formula & theory & Cu-I distance (reacting bond in the first reactant) [Å] & Cu-I Mayer bond order (reacting bond in the first reactant) & Hirshfeld charge on the Cu in the first reactant [e] & Al-H distance (reacting bond in the second reactant) [Å] & Al-H Mayer bond order (reacting bond in the second reactant) & Hirshfeld charge on the Al in the second reactant [e] \\
\hline
exchange reaction CuI(g) + AlH(CH$_{3}$)$_{2}$(g) → CuH(g) + Al(CH$_{3}$)$_{2}$I(g) & ωB97X-D3(BJ) & 2.37 & 1.04 & 0.36 & 1.59 & 0.94 & 0.55 \\